Compound & Theory & Remark & Thermochemical threshold energy at 0 K [eV] \\
\hline
the gas-phase dissociative electron attachment e⁻ + TaCl3(NMe2) → TaCl2(NMe2) + Cl⁻ & PBE0-D3(BJ)//ωB97X-D3(BJ) & not checked against measurements; a ground state's spin is unsure & 1.15 \\
dissociative ionization of gaseous P(OH) by electron impact yielding P⁺ + OH + 2 e⁻ & B2GP-PLYP-D3(BJ)//ωB97X-D3(BJ) & not checked against measurements & 14.05 \\
gas-phase ion-pair formation e⁻ + InMe(OMe) → InMe⁺ + OCH3⁻ + e⁻ & ωB97M-V//ωB97X-D3(BJ) & not checked against measurements & 7.74 \\
gas-phase dissociative attachment (e + Cu(O2CH) → O2CH + Cu⁻) & CCSD(T)//ωB97X-D3(BJ) & not checked against measurements & 2.62 \\